Formula & System & Method & Remark & IR intensity per cell with the field normal to the surface [km/mol] \\
\hline
(101) surface of α-cristobalite SiO2 with 4.9 Q³ silanols/nm² & band of the O-H stretch of hydrogen-bonded OH bonded to Si (the lower in wavenumber of 2 such; one mode per cell) at the reacting site before the step In-O-H* + HfCl4 → In-O-HfCl3* + HCl (earlier: InMe3 binds at O-H and loses Me as CH4, then H2O replaces the grafted group's Me with OH, releasing CH4 (twice)), A_cell = 1.6 nm² & r2SCAN+rVV10 & not checked against measurements & 170 \\